{"compound": "CH₃CH₂CH₂/Ru(10-15)", "method": "r2SCAN+rVV10//rev-vdW-DF2", "remark": "the same calculation in rev-vdW-DF2 missed its lab check", "reaction energy of formation from gaseous CH₄ and gaseous H₂ [eV]": 0.96}